Calculated properties

[WC] Ti₃P₂Te₃ in P6̄2m (remark: doubtful): density of states within about 0.2 eV of the Fermi energy = 0.505 states/eV per atom
[DFT (PBEsol)] HfMoN₂ in P6̄m2: density of states within about 0.2 eV of the Fermi energy = 0.615 states/eV per atom, average electron speed at the Fermi level = 2.826 10⁵ m/s
[DFT (PBEsol)] InS in P63mc (remark: doubtful): density of states within about 0.2 eV of the Fermi energy = 0.475 states/eV per atom, average electron speed at the Fermi level = 5.614 10⁵ m/s
[AM05] La₂PtSiO₆ in R3̄: density of states within about 0.2 eV of the Fermi energy = 0.769 states/eV per atom
[TPSS] CoRu₃ in R3̄m (remark: doubtful): density of states within about 0.2 eV of the Fermi energy = 1.367 states/eV per atom, average electron speed at the Fermi level = 4.179 10⁵ m/s
[PBE+D3(BJ)] CuGaSe₂ in P4/mmm: density of states within about 0.2 eV of the Fermi energy = 0.403 states/eV per atom, average electron speed at the Fermi level = 7.571 10⁵ m/s
[r²SCAN+rVV10] InBNBi in Cm: density of states within about 0.2 eV of the Fermi energy = 0.317 states/eV per atom, average electron speed at the Fermi level = 7.216 10⁵ m/s
[GFN1-xTB (tight binding)] PbSiGe6 in Amm2, +0.8% uniaxial strain along [010] (remark: doubtful: the k-mesh, or the interpolation on it, may be too coarse): density of states within about 0.2 eV of the Fermi energy = 0.061 states/eV per atom